HSE06 on r2SCAN geometries predicts that 2H-CdSe (P6₃mc) with Cl substituting for 2.78% of the Se, 4.9×10²⁰ cm⁻³ (without spin-orbit coupling, r2SCAN+rVV10 cell size and shape kept as before doping, periodically spaced neutral dopants) (remark: this method missed its lab check) has a Fermi level relative to the valence band maximum of 2.583 eV, a blue shift of the absorption edge of 1.182 eV, a conduction-electron optical mass m_opt of 0.317 m0 and a bare plasma frequency ωp of 1.46 eV.

r2SCAN+rVV10 predicts that interstitial Pd in Al4Sb3As in P-43m (an ordered alloy) has a palladium Bader net charge at a total defect charge of +1 of -0.43 e and a palladium Bader net charge at a total defect charge of 0 of -0.95 e.